tetragonal SrHg5In in No. 119 | r2SCAN | atomic volume: 26.3 A^3/atom
hexagonal SrZnTl in No. 194 | r2SCAN | atomic volume: 27.6 A^3/atom